MgPbSe2(100) in C2/m (10.1 Å thick) was studied in HSE12, where its VBM depth below vacuum equals 4.34 eV.

A two-dimensional crystal of In2Ga4Te3S3 in Cm (thickness 1 layer) was studied in r2SCAN+D3(BJ) (remark: doubtful), where its VBM depth below vacuum equals 5.77 eV.

Within DFT-LDA, InAl3P2As2(010) in Cm (10.0 Å thick) is found to have a VBM depth below vacuum of 5.52 eV.

potassium azide(10-10) in R-3m (10.7 Å thick) was studied in N12-SX, where its VBM depth below vacuum equals 4.54 eV.

lead telluride(11-20) in P6_3/mmc (13.5 Å thick) was studied in SCAN+rVV10, where its VBM depth below vacuum equals 4.61 eV. In the lab, PbTe (Fm-3m) shows an ionisation energy of 5 eV (sum of gap and electron affinity).

HgZn3S4(11-20) in P3m1 (5.8 Å thick) was studied in DFT (r2SCAN), where its VBM depth below vacuum equals 6.32 eV.

Within r2SCAN+D3(BJ)-ATM, perovskite YGaO3(100) in Pnma (5.5 Å thick) is found to have a VBM depth below vacuum of 6.01 eV.

SrCl4(100) in P-1 (5.1 Å thick) was studied in DFT (PBEsol), where its VBM depth below vacuum equals 7.57 eV.

Within DFT (PBEsol), a sheet of GeTe (remark: doubtful) is found to have a VBM depth below vacuum of 5.21 eV.

CsAcS2(11-20) in R-3m (4.4 Å thick) was studied in HSEsol, where its VBM depth below vacuum equals 5.05 eV.

Within DFT (r2SCAN), InAl3PAs3(11-20) in P3m1 (8.1 Å thick) is found to have a VBM depth below vacuum of 5.64 eV.

RbBS3(001) in P2_1/c (5.6 Å thick) was studied in HISS, where its VBM depth below vacuum equals 5.73 eV.

Within WC, In3PSb2(010) in Cm (13.4 Å thick) is found to have a VBM depth below vacuum of 4.53 eV.

Within DFT (r2SCAN), K2NaSbO4(100) in I-4 (6.1 Å thick) is found to have a VBM depth below vacuum of 6.11 eV.

A two-dimensional crystal of uranyl metaborate was studied in DFT (r2SCAN), where its VBM depth below vacuum equals 8.25 eV.

Within HISS, a two-dimensional crystal of Pb3CdSSe3 (remark: doubtful) is found to have a VBM depth below vacuum of 5.11 eV.

The (11-20) surface of In4AlN3P2 in R3m (7.3 Å film) was studied in HISS+SOC (remark: doubtful: this k-mesh is coarse for a metal), where its VBM depth below vacuum equals 5.75 eV.

Within HSE06+D3, a two-dimensional crystal of silicon phosphide in R3m (layer count 4) is found to have a VBM depth below vacuum of 5.64 eV.

A two-dimensional crystal of Ti2TeSe6 in C2/m (layer count 2) was studied in r2SCAN+D3(BJ), where its VBM depth below vacuum equals 5.49 eV.

Within GAM, sulfur on the bromine site in a sheet of CdMn2Br6 (substitution level 1/24) is found to have a VBM depth below vacuum of 6.05 eV.

Within DFT (r2SCAN), a two-dimensional crystal of TeSe2 is found to have a VBM depth below vacuum of 5.52 eV.

The (010) surface of Cd3ZnS3Te in Cm (10.3 Å film) was studied in DFT-LDA, where its VBM depth below vacuum equals 5.84 eV.

tin monosulfide(001) in P2_12_12_1 (13.9 Å thick) was studied in HISS (remark: doubtful: the cells may differ in a second way, such as a distortion that only some of them made, so their differences needn't come from the stated change), where its VBM depth below vacuum equals 5.16 eV. As measured, SnS (Pnma) has an ionisation energy of 4.71 eV (single crystal, 300 K, XPS).

Within r2SCAN+D4, rubidium pentafluoroantimonate(001) in Cmcm (6.8 Å thick) is found to have a VBM depth below vacuum of 6.10 eV.